First-principles data

ordered W0.75Mo0.25 (111) surface (Fm-3m, No. 225)
functional: r2SCAN
surface energy: 3.6 J/m2

Cu2ZnGeTe4 (I-42m), (110) surface
functional: r²SCAN+rVV10
surface energy: 0.5 J/m2